Q: What does r²SCAN+U give for strontium copper fluoride (Sr2CuF6) in #139?
A: The nearest neighbours (Cu–F) is 1.86 Å and the nearest neighbours (Sr–F) is 2.46 Å.

Task: estimate the r2SCAN result for Eu2GeS4 in P21.
Answer: mean Bader basin volume (Eu) 20.4 Å³, mean Bader basin volume (Ge) 12.2 Å³ and mean Bader basin volume (S) 29.8 Å³

Task: estimate the r2SCAN result for intermetallic TiPdIn in #63.
Answer: bulk modulus 125 GPa

Q: What does r2SCAN give for magnesium manganese tin sulfide (MgMnSnS4) in #74?
A: The elastic constant (C11) is 102 GPa, the elastic constant (C12) is 31.4 GPa, the elastic constant (C13) is 56.4 GPa, the elastic constant (C22) is 122 GPa, the elastic constant (C23) is 61.9 GPa and the elastic constant (C33) is 89.4 GPa.

Task: estimate the r2SCAN result for UBN in Cmcm.
Answer: largest spin moment within a sphere 1.51 μB

Q: What does r2SCAN give for intermetallic FeRh4Al5 in #123?
A: The states at the Fermi level per eV per atom of its element (Fe 3d) is 0.77, the states at the Fermi level per eV per atom of its element (Rh 4d) is 0.22 and the states at the Fermi level per eV per atom of its element (Al 3p) is 0.085.

Task: estimate the r2SCAN result for intermetallic Ca2InSn in #11.
Answer: plasma frequency 2.52 eV, rms Fermi velocity 4.45 ×10⁵ m/s, resistivity times mean free path 37.7 ×10⁻¹⁶ Ω m², lowest plasma frequency 1.28 eV, highest plasma frequency 3.45 eV and resistivity times mean free path along best axis 22.1 ×10⁻¹⁶ Ω m²

Q: What does r2SCAN give for intermetallic Sc4RhAl12 in #229?
A: The mean Bader basin volume (Sc) is 11.9 Å³, the mean Bader basin volume (Rh) is 34.0 Å³ and the mean Bader basin volume (Al) is 17.5 Å³.

Task: estimate the r2SCAN result for intermetallic UCu5 in #216.
Answer: states at the Fermi level per eV per atom of its element (U 6d) 0.65, states at the Fermi level per eV per atom of its element (U 5f) 1.93 and states at the Fermi level per eV per atom of its element (Cu 3d) 0.097

Q: What does r2SCAN give for barium indium fluoride (BaIn4F12) in #229?
A: The states at the Fermi level is 0.11 per eV per atom.

Q: What does r2SCAN give for intermetallic Ti3Nb3Bi2 in #155?
A: The elastic constant (C11) is 181 GPa, the elastic constant (C12) is 116 GPa, the elastic constant (C13) is 117 GPa, the elastic constant (C33) is 167 GPa, the elastic constant (C44) is 53.2 GPa and the elastic constant (C14) is 18.2 GPa.

Q: What does r²SCAN+U give for lithium manganese fluoride (Li4MnF7) in #2?
A: The volume is 10 Å³/atom.